Computed values

The point defect Co_Ge in germanium (charge state q = 0, spin S = 1/2) was studied in PBEsol (remark: from a small supercell, whose images affect the defect strongly), where its separation between the cobalt atom and each of its 3 nearest germanium atoms equals 2.28 Å and its 4th shortest Co–Ge interatomic distance equals 2.28 Å.